Computed values

Compound; Symmetry; Case; Theory; Remark; Result
amorphous InGaZnO4 with 6.9 OH per nm²; -; "band of the Si-O stretch of O bonded to Ga and Si (mixed with the Ga-O stretch of O bonded to Ga and Si; one mode per cell) at the reacting site before the step O-H* + O-SiMe2(NMe2)* → (O)2SiMe2* + HNMe2 (earlier: SiMe2(NMe2)2 binds at O-H and loses NMe2 as HNMe2), 1.2 nm² cell"; r²SCAN+rVV10; "such values missed their lab check in r2SCAN+rVV10; one small patch, and a learned potential made the glass"; harmonic vibrational wavenumber ν̃ 999 cm-1
Cd-substituted GaP (F-43m, 3.12% Cd occupancy on the Ga site, 7.7×10²⁰ cm⁻³); -; neutral dopants in a periodic supercell, undoped r2SCAN lattice parameters, without SOC; TASK on r²SCAN geometries; not checked against measurements; "Fermi level position below the valence band maximum 0.207 eV; distance of the Fermi level below the bottom of the conduction band 2.502 eV"
P42/nmc-phase HfO₂ whose cation sites are 12.5% Sc and whose O sites are 3.12% vacant, the vacancies compensating the dopant; -; lattice-matched to the polar phase's (001) plane under 0% biaxial strain, own minimum-energy orientation, cation disorder from a single Hf₂₈Sc₄O₆₂ SQS; LDA; "not checked against measurements; the tetragonal cell is distorted, and is tetragonal only on average"; "pseudocubic short-axis length 4.986 angstrom; intermediate pseudocubic lattice constant 5.010 angstrom; longest cell edge in the pseudocubic setting 5.154 angstrom"
bare (101) surface of anatase TiO₂; -; "C atom (in C8H24N4Ta; bonded to 3 H and N; C-N 1.45 Å; one of 2 alike) of the adsorbed product of the step Ta(NMe2)5 → Ta(NMe2)4* + NMe2*, surface coverage 0.86 nm⁻²"; r²SCAN on r²SCAN+rVV10 geometries; the product may have lower forms; "C Bader charge (ground state) 0.41 e; C Bader charge (core-hole state, incl. hole charge) -0.75 e; core-hole-induced increase in the adsorbate's Bader electron count (overestimates CT) 0.29; highest minus lowest initial-state C 1s core-level shift (CLS) among like atoms 0.07 eV"
cubic ordered Mg₀.₂₅Zn₀.₇₅Se; P4̄3m; Ba incorporated on the Zn sublattice (BaZn), ordered alloy; HSE06; "a charge may not be stable; the host's gap may be too narrow"; "ε(+/0) − E_v 0.04 eV; E_c − ε(+/0) 2.60 eV"
SiO₂ on Si₀.₅Ge₀.₅(001) pseudomorphic to Si; -; Si dangling bond (backed by two Si and one Ge, a model of the Pb1 centre) near the interface, 1.0 Å into the Si0.5Ge0.5 from interface 1, total charge 0, reaction: Si• + HF → Si-F + H; r2SCAN; "one path at one site in one model; a route with other bond changes is lower; the released atom ends up bonded, not free; not checked against measurements"; "activation energy of the forward reaction 1.75 eV; backward barrier 1.56 eV"
aluminum nitride (AlN); -; Si incorporated on the Al sublattice next to Sc incorporated on the Al sublattice (SiAl–ScAl), most stable configuration of each charge state; HSE06; not checked against measurements; "relaxation volume for q = +1, E_F at the VBM 3.4 Å^3; relaxation volume ΔV_rel of the +1 charge state, Fermi energy at the conduction band edge 10.4 Å^3; rate of change of the formation energy with equibiaxial tensile strain in (001), charge +1, Fermi level at the top of the valence band -16 meV/%; minimum ∂E_form/∂ε over orientations, uniaxial tension along [100] with lateral relaxation, charge state +1, Fermi level at E_v -22 meV/%; formation energy change per unit tensile strain under [100] uniaxial stress, highest value over orientations, q = +1, E_F at the valence band maximum 3 meV/%"
a-InGaZnO (In:Ga:Zn = 5:1:6); -; "O atom (bonded to 2 In and 1 Zn; 2.95 Å from the defect) at interstitial H (charge +1; as a hydroxyl; nearest metals Zn at 2.5 Å, Zn at 2.5 Å, Zn at 2.5 Å, Zn at 2.6 Å and Zn at 2.8 Å)"; r2SCAN; "not checked against measurements; a learned potential made the glass; includes a lasting rearrangement of the glass; without the cell's charged background, about 0.2 eV higher per unit of positive charge; with the core hole its sign may differ"; "initial-state O 1s core-level shift (CLS) from the mean O binding energy in the defect-free film -0.06 eV; defect-induced initial-state shift in the O 1s binding energy of the same atom -0.03 eV"
α-cristobalite SiO2(101) with 4.9 single silanols per nm²; -; "Hf atom (in C8H21HfN2S; bonded to 2 N and S, and to 2 O of the surface) of the adsorbed product of the step O-Hf(NEt2)3* + H2S → O-Hf(NEt2)2(SH)* + HNEt2 (earlier: Hf(NEt2)4 binds at O-H and loses NEt2 as HNEt2), coverage 0.61 per nm²"; HSE06 ΔSCF on r²SCAN+rVV10 geometries; "its lab check passed, but had no case like this; its calibration, in a metal, may not carry over; the product may have lower forms; less sure for a transition metal in a compound"; Hf 4f7/2 binding energy (referenced to the vacuum level of the adsorbate-free surface, calibrated to one measured line) 20.97 eV
zinc blende ZnS with Mg on 4.17% of the cation sites; -; stress-free, one quasi-random Zn46Mg2S48 cell; LDA; not checked against measurements; lattice parameter a 5.309 angstrom
reaction Ir(C2H4)2(Cp)* → Ir(C2H4)(Cp)* + C2H4* on Ir(211) precovered with 5.5 H per nm²; -; 1.82 nm² of surface per periodic cell; r²SCAN+rVV10//rev-vdW-DF2; the same calculation in rev-vdW-DF2 missed its lab check on clean surfaces' barriers; TS energy vs. gas-phase reactant -3.40 eV
cubic AuAl₂ intermetallic; Fm3̄m; suspended (100)-oriented film, 0.8 nm in thickness,, 5 atomic layers, symmetric Al termination; r2SCAN; this method missed its lab check on elements' work functions; work function 4.31 eV